| Compound | Symmetry | Theory | E_f [eV atom⁻¹] |
|---|---|---|---|
| Sc2IrCuIn4 | Amm2 | DFT-r2SCAN | -0.5 |
| Zr4TiIn3 | I4/mmm | DFT-r2SCAN | -0.3 |
| Ta3V | Cmcm | DFT-r2SCAN | 0.0 |
| Sr2PdZn3Sn4 | P-4m2 | DFT-r2SCAN | -0.5 |
| Sc3Ni3Ga | Cmcm | DFT-r2SCAN | -0.5 |
| LaIr3Al2 | P6/mmm | DFT-r2SCAN | -0.9 |
| Ti6Al2O | Fm-3m | DFT-r2SCAN | -0.9 |
| Cu2AuAlSe4 | I-42m | DFT-r2SCAN | -0.4 |
| MgCo4In | F-43m | DFT-r2SCAN | 0.0 |
| CoSeCl | P21/m | r2SCAN+rVV10 | -0.6 |
| Tl2Cu(CO3)2 | P21/c | DFT-r2SCAN | -1.2 |
| NbV2Pt | Ama2 | DFT-r2SCAN | -0.5 |